DFT results

Within HSE, CaPtPdIn(110) (F$\bar{4}$3m, #216) (4.7 Å film) is found to have a work function of 3.05 eV.
Ir$_3$Sn$_4$(10$\bar{1}$1) (R$\bar{3}$m, #166) (10.7 Å film) was studied in optPBE-vdW, where its work function equals 4.50 eV.
The (100) surface of ScRu2P2 (I4/mmm) (4.0 Å film) was studied in HSE, where its work function equals 4.77 eV.
MgInAl(100) (P4/nmm, #129) (9.3 Å film) was studied in HSE12s, where its work function equals 3.95 eV.
Within GAM, a neutral Zn vacancy in a sheet of YZnPS (32-atom cell) (remark: doubtful) is found to have a work function of 6.43 eV.
Within HSE, Y$_5$AsSb$_4$(100) (I4/mmm, #139) (8.6 Å film) is found to have a work function of 3.90 eV.
Within HSEsol, Y$_4$TaN$_5$(110) (I4, #79) (5.3 Å film) is found to have a work function of 2.46 eV.
The (100) surface of CaAuGa (C2/m) (7.7 Å film) was studied in r²SCAN+SOC, where its work function equals 2.87 eV.
Within GGA-PBEsol, Sc$_3$SeS$_2$(100) (Immm, #71) (3.7 Å film) is found to have a work function of 3.16 eV.
Within DFT-LDA, YAu$_3$Ga$_2$(100) (C2/m, #12) (15.2 Å film) is found to have a work function of 4.60 eV.
Y$_4$N$_3$(11$\bar{2}$0) (R$\bar{3}$m, #166) (8.6 Å film) was studied in r²SCAN, where its work function equals 2.89 eV.
Within WC, MnRhPtAl(110) (F$\bar{4}$3m, #216) (4.3 Å film) is found to have a work function of 4.75 eV.
Within HSE, YPd$_2$Si$_2$(100) (I4/mmm, #139) (6.1 Å film) is found to have a work function of 4.25 eV.
Nb$_6$VPd(100) (I4/mmm, #139) (6.9 Å film) was studied in SG4, where its work function equals 4.36 eV.
Within r²SCAN, a (100) film of Au2Cu8Ge (about 13 Å thick (on the ordered crystal's own axes), with Ag for the outermost Au) is found to have a work function of 4.70 eV.
Within DFT-LDA, a (10-10) film of Mg5Bi (about 8 Å thick ({11-20} on the underlying hexagonal axes), with Al for the outermost Mg) is found to have a work function of 3.98 eV.
Within r²SCAN, the (001) surface of Y2Ge3 (Immm) (8.3 Å film) is found to have a work function of 2.26 eV.
A (100) film of Hf2Te (about 8 Å thick) was studied in r²SCAN, where its work function equals 4.00 eV.
Within WC, SrPtIn$_4$(110) (Cmcm, #63) (13.2 Å film) is found to have a work function of 3.19 eV.
Within GGA-PBEsol, the (10-10) surface of HfIrGe (P63mc) (11.0 Å film) (remark: doubtful: the cells may differ in a second way, such as a distortion that only some of them made, so their differences needn't come from the stated change) is found to have a work function of 4.81 eV.
Within rev-vdW-DF2, a (110)-oriented slab of ScZr$_4$N$_5$ (about 10 Å thick ({210} on the underlying cubic axes), with O for the outermost N) is found to have a work function of 2.66 eV.
ZrRh$_5$In$_4$(110) (P4/mmm, #123) (9.2 Å film) was studied in HSE, where its work function equals 4.58 eV.
Within HSE12, a (100)-oriented slab of ScPd$_5$Ag$_2$ (about 8 Å thick ({110} on the underlying tetragonal axes), with Au for the outermost Ag) is found to have a work function of 4.71 eV.
Ni$_2$B(001) (Pnma, #62) (12.5 Å film) was studied in r²SCAN, where its work function equals 4.89 eV.